Calculated properties

When the reaction O-H* + Ru(EtCp)2 → O-Ru(EtCp)* + EtCpH (Ru(EtCp)2 = bis(ethylcyclopentadienyl)ruthenium) on a-Al2O3 with a surface OH coverage of 7.2 per nm² (supercell area of 1.11 nm²) is calculated with r2SCAN+rVV10 (remark: one patch of a glass that a learned potential made; the slab has a lower form), the Bader partial charge on the reacting O atom in the transition-state structure is -1.65 e, the Bader partial charge on the reacting H atom in the transition-state structure is 0.17 e and the Bader partial charge on the reacting Ru atom in the transition-state structure is 0.78 e.

We ran DD-r2SCAN on As on the O site (AsO) in beta-Ga2O3 (O site, CN = 3 (Ga), d_avg = 1.91 Å, M = 0 μB (q = +1), 1 μB (q = 0), metastable at q = +1) (remark: a lower electronic state was found; one charge is never the lowest (negative U); one vibration describes it poorly; from an extrapolated curve; such barriers missed their lab check, and real ones can be far lower) and found that its E_b,n (classical, CC diagram, q = +1 before capture) is 0.03 eV and its Marcus barrier for electron capture in charge state +1 is 0.00 eV.

When adsorbed CCCCC on Al/Co-terminated CoAl(110) is calculated with RPBE//rev-vdW-DF2 (remark: the same calculation in rev-vdW-DF2 missed its lab check), the ΔE_form (ref. CH4(g) and H2(g)) is 9.91 eV.

We ran HSE06 + transition-state theory with a kT/h prefactor on an As_2O≡Ga• centre near the interface of Al2O3 on cation-terminated In0.5Ga0.5As(001) (0.5 Å into the In0.5Ga0.5As from interface 2, the lower cation-terminated (001) face of In0.5Ga0.5As against Al2O3, total charge +1, reaction: Ga-H + H on an anion → bare Ga + H2) (remark: one path at one site in one model; not checked against measurements) and found that its log10 of the ZPE-corrected forward rate constant in s⁻¹ at 125 °C is 2.6, its log10 of the ZPE-corrected forward rate constant in s⁻¹ at 400 °C is 7.1, its log10(k_rev/s⁻¹) with zero-point energy correction at 125 °C is 8.8 and its log10(k_rev/s⁻¹) with zero-point energy correction at 400 °C is 10.7.

We ran RPBE on C54 TiSi2 with Si substituted on Ti sites at the (011) twin boundary (one antisite atom per 1.13 nm², with a the shortest axis and c the longest) (remark: not checked against measurements; the fracture surfaces are metastable) and found that its ΔW_sep per antisite atom (Rice-Wang, negative for embrittlement), antisite atom in its lowest-energy site on either fracture surface is -2.44 eV.

When an O atom (bonded to 1 In, 1 Ga and 1 Zn at 1.84 to 2.05 Å) (the higher in coupling of 2 such) in low-density amorphous InGaZnO4 (4.75 g/cm³) (defect-free, melt-quenched sample 5) is calculated with HSE06 on r2SCAN geometries (remark: such values missed their lab check; a learned potential made the glass), the C_Q(¹⁷O) is 5.73 MHz.

We ran transition-state theory on r2SCAN+rVV10 on the reaction O-[C3H9Si]* + Si2Cl6 → O-Si(SiCl3)Cl2* + [C3H9Si]Cl at a full inhibitor layer of (dimethylamino)trimethylsilane (bound by SiMe3(NMe2) + H* → SiC3H9* + C2H7N; 0.7 per nm²) on methylated amorphous SiO2 with 2.8 × 10¹⁴ Si-CH3/cm² and 1.4 × 10¹⁴ OH/cm² (SiOCH model) (1.45 nm² periodic slab, gas held at 10 Pa) (remark: not checked against measurements; an unconfirmed saddle; one patch of a glass that a learned potential made; the slab may have a lower form; with estimated vibrations) and found that its log10 of the forward prefactor in s⁻¹ at 400 °C, with the adsorbed state as the initial state is 11.6 and its log10 of the rate constant from the adsorbed state in s⁻¹ at 400 °C is -6.3.

When tetragonal Os2Al3 in I4/mmm ((101) single crystal, transport along [010], fully diffuse surface scattering (p = 0)) is calculated with r2SCAN + a Boltzmann size-effect model (remark: not checked against measurements; its bulk resistivity comes from a calculation that missed its lab check), the resistivity at 295 K for a film thickness of 5 nm is 18.8 μΩ cm, the resistivity at 295 K for a film thickness of 10 nm is 14.6 μΩ cm and the resistivity at 295 K for a film thickness of 20 nm is 12.2 μΩ cm.

We ran RPBE//rev-vdW-DF2 on Si(CH3)3(OC(CH3)(CHC(CH3)(O)))(ads) on Co(0001) (remark: the same calculation in rev-vdW-DF2 missed its lab check) and found that its adsorbate binding energy (negative = attractive) is 0.74 eV and its E_f (vs. CH4(g), H2O(g), SiH4(g), H2(g)) is 7.82 eV.

We ran DD-r2SCAN on S on the O site (SO) in m-HfO2 (O site, CN = 3 (Hf), d_avg = 2.08 Å, M = 0 μB (q = +6), 1 μB (q = +5), metastable at q = +6) (remark: it has rearranged away from the named sites; the same atoms are lower as another defect; one charge is never the lowest (negative U); an unsure charge correction; the host also self-traps holes; such values missed their lab check) and found that its E_opt (vertical), hole photoionization to the valence band from charge +6 is 4.21 eV.

We ran transition-state theory on ωB97M-V//r2SCAN+rVV10 on the reaction OH* + aniline → NHPh* + H2O on hydroxylated m-ZrO2(-111), bridging OH coverage 4.5 nm⁻² (1.33 nm² periodic slab, gas held at 10 Pa) (remark: not checked against measurements) and found that its E_a for desorption of the gaseous product (Arrhenius, 250 °C) is 1.14 eV and its log10 k_des (k_des in s⁻¹) for the gaseous product at 250 °C is 5.9.

We ran r2SCAN+rVV10 on an adatom of F on free-standing monolayer 1T-ZrS2 and found that its preferred charge state when the Fermi level lies at the middle of the band gap is -1 e.

When Ag adatom on a free-standing 1T-HfS2 monolayer containing a single top-layer S vacancy is calculated with rev-vdW-DF2 on r2SCAN+rVV10 geometries (remark: the same calculation in r2SCAN+rVV10 missed its lab check), the E_sheet + E_free atom − E_sheet+atom at the most stable site is 2.89 eV, the energy at the top of the pass-through barrier, relative to the atom far from the sheet is 0.25 eV, the ΔE_min (ref. adatom on pristine sheet) is -1.62 eV and the energy at the top of the pass-through path measured from the adatom state on the pristine monolayer is 1.52 eV.

When tetrakis(dimethylamido)zirconium adsorbed on a full inhibitor layer of acetic acid (bound by AcOH → C2H3O2* + ½ H2; 5.6 per nm²) on bare TiN(100) (1.78 nm² cell) is calculated with r2SCAN+rVV10 (remark: its electronic state is in doubt), the smallest separation between an Zr atom of the molecule and an H atom of an inhibitor is 2.97 angstrom, the height of the precursor Zr atom above the topmost heavy atom of the undisturbed layer is 2.8 angstrom and the Bader charge of the adsorbate is 0.04 e.

When Al-substituted ZnO (P63mc, Zn-site dopant fraction 2.78%, dopant concentration 1.2×10²¹ cm⁻³) (without spin-orbit coupling, periodic arrangement of neutral dopant atoms, undoped bulk r2SCAN cell dimensions) is calculated with HSE06 on r2SCAN geometries (remark: this method missed its lab check), the Fermi level relative to the valence band maximum is 3.587 eV, the optical band gap widening is 1.218 eV, the optical m* for n-type carriers is 0.439 mₑ and the bare free-carrier plasmon energy is 1.92 eV.

When O bound to the Si vacancy in orthorhombic IrSi in Pnma (O uptake from H2O with H2 evolution, at a site bordered by 2 Si and 1 Ir, counting the cost of creating the vacancy by moving one Si to its elemental phase) is calculated with PBEsol on rescaled r2SCAN geometries (remark: not checked against measurements), the solution energy without ZPE correction is 5.17 eV and the impurity solution energy after r2SCAN zero-point correction is 4.94 eV.

When the splitting of GeH(GeH3)(SiH3)-GeH3 (a cluster standing in for SiGe) at its Ge-Ge bond by HF in water (microsolvated by 3 additional H2O, c(etchant) = 1 mol/L, direct path without an adduct) is calculated with ωB97M-V/C-PCM//B3LYP-D4 (remark: this method missed its lab check; the change with temperature is unreliable; ωB97M-V's barriers for Ge and SiGe are far above those from measured etch rates), the base-10 logarithm of the per-bond Eyring rate in s⁻¹ at 80 °C and an etchant concentration of 1 mol L⁻¹ is -14.8.

We ran r2SCAN on HSE06 geometries on a Ge monovacancy (VGe) in α-quartz GeO2 (charge -3, spin 1/2, about C1 symmetry, nucleus: O with 1 Ge at 1.77 Å, with the most spin) (remark: this charge is never the stable one; in a test radical the isotropic part was over 25% off the all-electron value) and found that its isotropic hyperfine interaction with the oxygen-17 nucleus is -90.9 MHz and its anisotropic ¹⁷O hyperfine coupling constant b (A∥ = a + 2b) is -136 MHz.

When O at the Σ9 (221)[1-10] symmetric tilt grain boundary in fcc Rh (interstitial, 4.62 solute atoms per nm²) is calculated with r2SCAN + Landauer transport (remark: this method missed its lab check on pure metals' clean boundaries; the solute changed the boundary's structure; may not be converged), the segregation-induced change in GB specific resistance is 0.148 fΩ m², the Sharvin-corrected specific resistance is 0.552 fΩ m², the R̄ is 55.5 % and the areal Landauer conductance is 1.005 ×10¹⁵ S/m².

When O substituting for one Si atom in the outermost atomic layer of Si-terminated ZrSi2(021) (axes c < a < b, O relaxes off the site) is calculated with RPBE on rescaled rev-vdW-DF2 geometries (remark: the same calculation in rev-vdW-DF2 missed its lab check on pure metals), the substitution energy ΔE_sub (O reservoir: H2O gas minus H2, Si reservoir: solid Si) is -0.73 eV and the energy of the impurity at this site relative to the same kind of site 5.6 Å deep (negative means more stable here) is -2.35 eV.

When tetrakis(dimethylamido)hafnium adsorbed on a full inhibitor layer of pyridine (bound by pyridine → pyridine*; 2.5 per nm²) on bare (0001) face of ruthenium (1.57 nm² periodic slab, gas held at 10 Pa) is calculated with transition-state theory on rev-vdW-DF2//r2SCAN+rVV10 (remark: not checked against measurements; with estimated vibrations), the log10 of the equilibrium fractional coverage by the intact molecule at 250 °C, ignoring reactions is -8.7.

When the gas-phase dissociation LaH(vinyl)2 → La(vinyl)2 + H is calculated with PBE0-D3(BJ)//ωB97X-D3(BJ) (remark: not checked against measurements), the energy required to break the bond at T = 0 K is 2.84 eV.

When perovskite SrTiO3:Al,Ta (1 Al_Ti + 1 Ta_Ti per 8 f.u.) (configuration: lowest-energy found, stress: none, space group: Pm, axes: pseudocubic (a ≤ b ≤ c)) is calculated with PBEsol (remark: not checked against measurements; the cell is polar, so this may be a frozen ferroelectric's response; omits the quantum motion that keeps real SrTiO3 non-polar; includes local shifts around the defects), the ionic polarisation using formal charges is 5.9 μC/cm².

When aqueous-phase scission of the silicon–carbon bond in Si(NH2)3-CH2SiH3 (a molecular model for SiCN) by HF (with 3 extra explicit water molecules and 1 M etchant, via an associative route) is calculated with ωB97M-V/SMD//B3LYP-D4 (remark: this method missed its lab check; probably overstates the barrier, as another protonated group would leave first), the electronic part (gas phase) of the Gibbs activation barrier at 25 °C is 64.6 kJ mol⁻¹, the solvation contribution to the Gibbs free energy of activation (implicit solvent, 25 °C) is 72.7 kJ mol⁻¹, the ZPE correction to the activation free energy at 25 °C is -11.5 kJ mol⁻¹, the thermal enthalpy correction to ΔG‡ (excluding ZPE) at 25 °C is 1.4 kJ mol⁻¹ and the activation entropy term −TΔS‡ at 25 °C is -3.2 kJ mol⁻¹.

When a Cl atom (in Cl3Hf; bonded to Hf, and to Mo of the surface; one of 2 alike) of the adsorbed product of the step HfCl4 → HfCl3* + Cl* on bare Mo(110) (coverage 0.89 per nm²) is calculated with RPBE ΔSCF on r2SCAN+rVV10 geometries (remark: not checked against measurements; the product may have lower forms), the Cl 2p3/2 core-level shift (CLS) from Cl bound to Hf in gas-phase HfCl4 after conversion to the vacuum scale by adding the adsorbate-free surface's work function is -2.35 eV.

We ran scalar-relativistic r2SCAN on a free pair of neutral phosphorus and selenium atoms (lowest electronic state found, unrestricted calculation) and found that its ⟨S²⟩ value at R = 1.1 Å is 0.76, its ⟨S²⟩ value at R = 1.2 Å is 0.76, its ⟨S²⟩ value at R = 1.3 Å is 0.76, its ⟨S²⟩ value at R = 1.4 Å is 0.76, its ⟨S²⟩ value at R = 1.5 Å is 0.76 and its ⟨S²⟩ value at R = 1.6 Å is 0.76.

We ran r2SCAN+rVV10 on Hf0.5Zr0.5O2:Gd (12.5 cat%) in the monoclinic P21/c phase with compensating V_O on 3.12% of sites (epitaxially strained to the (001) plane of the polar phase at +2% biaxial strain, in its own lowest-energy orientation, single Hf14Zr14Gd4O62 SQS) and found that its effective coordination number (ECN) of Gd is 6.6, its average first-shell bond length of Gd is 2.307 angstrom, its effective coordination number (ECN) of Hf is 6.4, its average first-shell bond length of Hf is 2.120 angstrom, its effective coordination number (ECN) of Zr is 6.5 and its average first-shell bond length of Zr is 2.137 angstrom.

We ran HSE06 on the vacancy–H complex (V_Si–H_i) in 4H-SiC (4H polytype, charge -2, spin 1/2, on the quasi-cubic site of Si, about C1 symmetry, nucleus: C with 4 Si at 1.88 to 1.90 Å, 2.91 Å from the atom with the most spin) and found that its ¹³C Fermi contact term a is 18.9 MHz, its dipolar ¹³C hyperfine coupling constant T (A∥ = a_iso + 2T) is 4.21 MHz, its integrated spin magnetization in the atom's Voronoi volume is 0.039 electrons, its s-orbital spin population in the atom's PAW sphere is 0.003 electrons and its atomic p spin population ρ_p (PAW sphere) is 0.021 electrons.

When the proton dissociation step [Au(NH3)3(H2O)]^3+ <=> [Au(NH3)3(OH)]^2+ + H^+ in water is calculated with ωB97M-V/SMD//B3LYP-D4 with no outer waters and a literature proton hydration energy (remark: this method missed its lab check; the method's mean absolute error on like measurements is 4.1 log units), the −log K_a at 25 °C is -11.2 and the standard free energy of reaction (ΔG°_r, 25 °C) is -63.9 kJ mol⁻¹.

When the gas-phase ligand exchange Cu(iPr-amd) + Zn(C2H5)2 → Cu(C2H5) + Zn(iPr-amd)(C2H5) (iPr-amd: N,N'-diisopropylacetamidinate) is calculated with ωB97X-D3(BJ), the length of the newly formed Cu–C bond in the first product is 1.92 angstrom, the BO_Mayer(Cu–C) of the new bond in product 1 is 1.09, the Hirshfeld atomic charge of copper in product 1 is 0.26 e, the distance between the newly bonded Zn and N atoms in the second product is 2.03 angstrom, the MBO of the newly formed Zn–N bond in product 2 is 0.99 and the Hirshfeld partial charge q(Zn) in the second product is 0.48 e.

When a free pair of neutral silver and gold atoms (collision treated classically, repulsive wall only, lowest state found, as a function of relative translational energy) is calculated with scalar-relativistic CCSD(T) (remark: not checked against measurements), the σ_MT(E = 100 eV) is 5.62 Å² and the σ_MT(E = 300 eV) is 3.68 Å².

We ran r2SCAN-D4//ωB97X-D3(BJ) on the gas-phase electron–CoHCl collision process yielding the CoCl⁺ fragment ion, a neutral H atom and 2 free electrons (remark: not checked against measurements) and found that its 0 K thermochemical threshold energy is 11.32 eV.